DFT results

## BaSrAl₄Ge₄ [Cmmm, No. 65]
DFT (PBEsol) results
longest distance from Ge to its first shell of neighbours: 2.604 Å

## HfZrTi₂Nb₄Ge₄ [Amm2, No. 38]
r2SCAN meta-GGA results
longest distance from Ge to its first shell of neighbours: 2.800 Å

## C54 TiGe₂, uniaxially strained by +1% along [100]
r2SCAN meta-GGA results
longest distance from Ge to its first shell of neighbours: 2.937 Å
mean transverse strain: -0.135 %

## Ni2Ge3Si [Aem2], at 6 GPa
r2SCAN meta-GGA results
longest distance from Ge to its first shell of neighbours: 3.088 Å
change in volume: -4.128 %